First-principles data

amorphous Si3N4 film surface with NH2 and NH site densities of 4.3 and 4.3 nm⁻², respectively, reaction N-H* + Ru(EtCp)2 → N-Ru(EtCp)* + EtCpH (Ru(EtCp)2 = bis(ethylcyclopentadienyl)ruthenium) at a full inhibitor layer of benzotriazole (bound by benzotriazole + NH2* → C6H4N3* + NH3; 3.4 per nm²), less one molecule per cell,, simulation cell cross-section 1.16 nm² / ωB97M-V//r²SCAN+rVV10 (remark: not checked against measurements; its edge-sharing tetrahedra may be unusually reactive; one patch of a glass that a learned potential made; the slab has a lower form) / ETS − E(separated reactants): 2.04 eV / activation barrier from the adsorbed state: 3.38 eV / TS energy on the inhibited surface relative to that on the uninhibited surface, each at its best site: 0.05 eV / final-state energy with products adsorbed, relative to reactants at infinite separation: 1.00 eV / ΔE, separated reactants → separated products: 1.85 eV
Si(111) with every top Si atom bearing a single H, etch step (*Si)2SiBr2 + Br(g) → (*Si)SiBr3 + *Si• (Br• breaking the Si-Si back bond; once the site has reacted with 1 HBr), 1.15 nm^2 surface supercell / HSE06-D3(BJ)//r²SCAN+rVV10 with a ωB97M-V cluster correction (remark: not checked against measurements; the path was followed in a higher electronic state; without the halogen atom's spin-orbit coupling) / energy of reaction, separated reactants to product: -0.93 eV
P42/nmc tetragonal ZrO2 containing 12.5% aluminum and 6.25% tungsten on the metal sites, fully relaxed, single Zr26Al4W2O64 SQS / DFT-HSE06 (remark: not checked against measurements; the tetragonal cell is distorted, and is tetragonal only on average) / theoretical electronic band gap (counting any defect levels): 4.47 eV
GaP (gallium monophosphide), vanadium dopant on a gallium site / DFT-HSE06 (remark: less sure for a partly filled d or f shell; this method missed its lab check) / (-/0) defect level above the top of the valence band: 1.61 eV / (-/0) defect level below the bottom of the conduction band: 0.65 eV